At the HISS level, interstitial O near the interface of Al2SiO5 on GaN(0001) (1.3 Å into the GaN from interface 2, the N face, (000-1), of GaN against Al2SiO5, bonded to 4 Ga at charge +2, bonded to 3 Ga at charge -2) (remark: one site in one model; a metastable level in HSE06; includes a wider rearrangement of the stack; the same calculation in HSE06 missed its lab check) shows a thermodynamic charge-state transition energy (0/-1) from the valence band top of GaN of 3.15 eV and a thermodynamic charge-state transition energy (-1/-2) from the valence band top of GaN of 2.88 eV.
According to r2SCAN, an N vacancy with added H near the interface of Al2O3 on GaN(0001) (0.9 Å into the GaN from interface 2, the N face, (000-1), of GaN against Al2O3) (remark: one site in one model; a metastable level in HSE06; the passivant doesn't stay bonded at the defect; an unsure charge correction; the same calculation in HSE06 missed its lab check) has a thermodynamic charge-state transition energy (+4/+3) from the valence band top of GaN of 0.22 eV, a thermodynamic charge-state transition energy (+3/+2) from the valence band top of GaN of 0.15 eV and a thermodynamic charge-state transition energy (+2/+1) from the valence band top of GaN of 2.30 eV.
At the r2SCAN level, interstitial H near the interface of Si3N4 on the polar faces of GaN (4.7 Å into the amorphous Si3N4 from interface 2, the N face, (000-1), of GaN against Si3N4, bonded to 1 N at charge +1, bonded to 1 Si at charge -1) (remark: one site in one model; one charge is only metastable; the same calculation in HSE06 missed its lab check) shows a thermodynamic charge-state transition energy (+1/-1) from the valence band top of GaN of 2.52 eV.